DFT results

| formula | symmetry | system | method | remark | top zone-centre optical mode [cm-1] |
|---|---|---|---|---|---|
| TiTaSi2 | P4/mmm, #123 | - | DFT-PBEsol | without LO-TO splitting | 397 |
| rhombohedral LaAlO3 | R-3c, #167 | pressure: 2 GPa | DFT-PBEsol | without LO-TO splitting | 766 |
| hexagonal InGaO3 | P63/mmc, #194 | -1.6% uniaxial strain parallel to [0001] | PET-OMat-S (machine-learned potential) | without LO-TO splitting | 647 |
| D022 TaAl3 | - | - | DFT-PBEsol | without LO-TO splitting | 360 |